Computed values

Within RPBE ΔSCF on r2SCAN+rVV10 geometries, a surface Ti atom (bonded to 3 O, and to O of the adsorbate; 0.6 Å above the adsorbate-free surface's top heavy atom) beside intact adsorbed OH on O-terminated TiN(111) (1 ML of O on the sites of the next N layer, with H on one third of the O atoms) (θ = 1.08 nm⁻²) (remark: its lab check passed, but had no case like this; an idealized termination; its calibration, in a metal, may not carry over; at best metastable, as a reacted form is lower; a bond of the surface opens) is found to have a core-level Ti 2p3/2 binding energy (from the Fermi level, calibrated to one measured line) of 455.90 eV. Within RPBE ΔSCF on r2SCAN+rVV10 geometries, a surface Ti atom (bonded to 8 Si, and to F of the adsorbate; 0.1 Å above the adsorbate-free surface's top heavy atom) beside reacted WF6 (split into F4W (on Si and Ti), F (on Si and Ti) and F (on Ti)) on clean (001)-oriented C54 TiSi$_2$ surface (θ = 0.64 nm⁻²) (remark: its lab check passed, but had no case like this; the thin slab distorts; the surface is metastable, as it has a lower form; its calibration, in a metal, may not carry over; other products may be lower) is found to have a core-level Ti 2p3/2 binding energy (from the Fermi level, calibrated to one measured line) of 454.14 eV.